Computed values

## TiN(111), with a full layer of O in the places of the next N, and H on one O in three, carrying the product of O-H* + RuCpEt(CO)2 → O-RuEt(CO)2* + CpH, reaction RuEt(CO)2* + H2 → RuH(CO)2* + C2H6, lateral cell area: 0.93 nm²
RPBE//r2SCAN+rVV10 results
remark: not checked against measurements; a higher saddle may lie on the way; the precursor's own reaction is doubtful
activation barrier (from the adsorbed state): 1.28 eV
transition-state energy (relative to the separated reactants): 1.31 eV

## clean Cu(111), reaction Ru(EtCp)2 → C14H17Ru* + H* (by C-H scission; Ru(EtCp)2 = bis(ethylcyclopentadienyl)ruthenium) at a full inhibitor layer of butyltrihydroxysilane (bound by Si(nBu)(OH)3 → SiC4H11O3* + ½ H2; 5.4 per nm²), lateral cell area: 1.48 nm²
r2SCAN+rVV10 results
remark: not checked against measurements; a surface atom is drawn up, over an unknown barrier; from a constrained structure, not a true saddle; the reference layer relaxed to a lower form
transition-state energy (relative to the separated reactants): 3.56 eV
activation barrier (from the adsorbed state): 4.10 eV
shift of the transition-state energy by the inhibitor (inhibited less uninhibited surface, each at its best site): 3.61 eV

## clean Mo(110), reaction MoO2Br2 → MoOBr2* + O* at a full inhibitor layer of acetylacetone (enol) (bound by Hacac → C5H7O2* + ½ H2; 3.3 per nm²), lateral cell area: 1.54 nm²
rev-vdW-DF2//r2SCAN+rVV10 results
remark: not checked against measurements; the top may be a constrained point on the way into the layer
transition-state energy (relative to the separated reactants): 0.07 eV
shift of the transition-state energy by the inhibitor (inhibited less uninhibited surface, each at its best site): 5.07 eV

## amorphous HfO2 with 6.7 OH per nm², HfCl4 adsorbed on a full inhibitor layer of methanethiol (bound by MeSH + OH* → CH3S* + H2O; 3.3 per nm²), less one molecule per cell,, 1.19 nm² cell
transition-state theory on HSE06-D3(BJ)//r2SCAN+rVV10 results
remark: not checked against measurements; one patch of a glass that a learned potential made; with estimated vibrations
Arrhenius activation energy of molecular desorption (250 °C): 1.88 eV
log10 of the rate constant of molecular desorption in s⁻¹ (150 °C): -4.6
log10 of the rate constant of molecular desorption in s⁻¹ (250 °C): -0.3
log10 of the rate constant of molecular desorption in s⁻¹ (350 °C): 2.6

## (101) face of α-cristobalite (SiO$_2$) bearing 4.9 NH$_2$ groups per square nanometer, reaction N-H* + HfCp(NMe2)3 → N-Hf(C5H5)(NMe2)2* + HNMe2 (HfCp(NMe2)3 = (cyclopentadienyl)tris(dimethylamido)hafnium), lateral cell area: 1.63 nm²
r2SCAN+rVV10 results
remark: the slab has a lower form; the surface is metastable, as it has a lower form
length of the new Hf-N bond in the product: 2.06 Å

## W(110)-(2×1)-O (0.5 ML, threefold hollow sites), tricarbonyl(trimethylenemethane)ruthenium adsorbed on a full inhibitor layer of aniline (bound by aniline → C6H6N* + ½ H2; 3.5 per nm²), less one molecule per cell,, lateral cell area: 1.70 nm²
r2SCAN+rVV10 results
remark: not checked against measurements
molecular adsorption energy (negative if bound): -0.98 eV

## amorphous Al$_2$O$_3$ surface with an OH density of 7.2 nm⁻², MoCl5 adsorbed on a full inhibitor layer of pinacolborane (bound by HBpin + H* → BC6H12O2* + H2; 2.7 per nm²), less one molecule per cell,, lateral cell area: 1.11 nm²
r2SCAN+rVV10 results
remark: not checked against measurements; includes a rearrangement of the surface; one patch of a glass that a learned potential made; the slab has a lower form
molecular adsorption energy (negative if bound): -1.40 eV

## 4H-SiC(0001), with one OH on each top Si atom, bis(cyclopentadienyl)ruthenium adsorbed, 0.98 nm² cell, gas at 10 Pa
transition-state theory on r2SCAN+rVV10 results
remark: not checked against measurements; on the hexagonally stacked one of this polytype's two terraces
log10 of the equilibrium fractional coverage by the intact molecule, ignoring reactions (250 °C): -7.7

## Co native oxide surface model: wurtzite CoO(0001), 5.7 OH/nm², all bridging, MoCl5 adsorbed on a full inhibitor layer of butylphosphonic acid (bound by BuPO3H2 → PC4H10O3* + H*; 2.8 per nm²), less one molecule per cell,, supercell area 1.40 nm², p$_{gas}$ = 10 Pa
transition-state theory on optB88-vdW//r2SCAN+rVV10 results
remark: not checked against measurements; its electronic state is in doubt; this method nearly closes the oxide's gap; with estimated vibrations
log10 of the equilibrium fractional coverage by the intact molecule, ignoring reactions (400 °C): 0.0

## bare Ru(0001), reaction Al(iBu)3 → C12H26Al* + H* (by C-H scission; Al(iBu)3 = triisobutylaluminium) at a full inhibitor layer of butanethiol (bound by BuSH → C4H9S* + ½ H2; 5.7 per nm²), less one molecule per cell,, 1.57 nm² cell, gas at 10 Pa
transition-state theory on optB88-vdW//r2SCAN+rVV10 results
remark: not checked against measurements; an unconfirmed saddle; with estimated vibrations
Arrhenius activation energy of the reaction from the adsorbed state (250 °C): 0.85 eV
log10 of the rate constant of the reaction from the adsorbed state in s⁻¹ (250 °C): 4.8
log10 of the reverse rate constant in s⁻¹ (250 °C): 11.5
log10 of the reaction probability per collision (250 °C): -4.6